compound & space group & case & method & average nearest-neighbor distance ⟨d$_{NN}$⟩ [Å] & distance between the top and bottom atomic planes of the slab [Å] & closest atom–atom distance [Å] \\
\hline
W2MoSi6 & C222 & (001) surface, 19.8 Å film & DFT-PBEsol & 2.517 & 17.70 & 2.429 \\